Compound; Symmetry; Case; Functional; Remark; Isotropic ¹¹⁹Sn hyperfine coupling constant A_iso [MHz]; A_dip(¹¹⁹Sn) (A∥ = A_iso + 2A_dip) [MHz]
rutile stannic oxide; P4_2/mnm; F–Zn defect pair (F_{O}–Zn_{Sn}), charge 0, spin 1/2, about Cs symmetry, nucleus: Sn with 6 O at 2.01 to 2.14 Å, 2.14 Å from the atom with the most spin; HSE06; the isotropic part lacks core polarization; 144; 5.62